{"formula": "Ti4Co3IrAs4", "sg": "P-43m", "xc": "DFT-HSE06", "enthalpy of formation [eV per atom]": -0.88}
{"formula": "RbAg2TlSe2", "sg": "C2/m", "xc": "DFT-PBEsol", "enthalpy of formation [eV per atom]": -0.43}
{"formula": "BaCaSb", "sg": "P4/nmm", "xc": "PET-MAD-S 1.6 (machine-learned potential)", "enthalpy of formation [eV per atom]": -1.08}
{"formula": "Rb2RuI6", "sg": "Fm-3m", "xc": "SCAN+rVV10", "remark": "doubtful: it includes the strain energy of another functional's geometry", "enthalpy of formation [eV per atom]": -1.03}